1. LiFe₂O₂(BO₃) (Pbam): r²SCAN+U ρ 4.12 g/cm^3, formation energy with respect to competing phases 31 meV atom⁻¹
2. zinc pyrovanadate (P1̄): DFT-r2SCAN ρ 4.46 g/cm^3, cohesive energy per atom 5.14 eV atom⁻¹
3. IrO(NO₃)₂ (C2/c): r²SCAN+rVV10 formation energy from the elements -0.38 eV atom⁻¹
4. Lu₄FeCo₃C₄ (Pmmm): DFT-PBEsol shear modulus G 72 GPa, elastic modulus (E) 186 GPa